* Pt6Ni5Nb (space group Cmmm, #65): r2SCAN meta-GGA magnetic moment 0.38 μB/atom
* Ni2AgAsO6 (space group R3, #146): r2SCAN+U magnetic moment 0.00 μB/atom
* Pt2Fe (space group C2/m, #12): r2SCAN meta-GGA magnetic moment 1.30 μB/atom
* Fe(H2PO4)3 (space group R-3c): r2SCAN+U magnetic moment 0.00 μB/atom
* WV3Nb (space group C2/m, #12): r2SCAN meta-GGA magnetic moment 0.04 μB/atom
* MnNi4Ga3 (space group R-3m): r2SCAN meta-GGA magnetic moment 0.57 μB/atom
* PbCu2Te2O6Cl2 (space group P21, #4): r2SCAN meta-GGA magnetic moment 0.00 μB/atom
* KRb5F5 (space group C2/m, #12): r2SCAN+rVV10 magnetic moment 0.08 μB/atom
* Ba3TiP3 (space group Cmce): r2SCAN+rVV10 magnetic moment 0.11 μB/atom
* Ir2NiSc3 (space group P-3m1, #164): r2SCAN meta-GGA magnetic moment 0.00 μB/atom
* Zn3ZrSc5 (space group P63/mcm, #193): r2SCAN meta-GGA magnetic moment 0.00 μB/atom
* NpY2PbO8 (space group Cmmm, #65): r2SCAN meta-GGA magnetic moment 0.00 μB/atom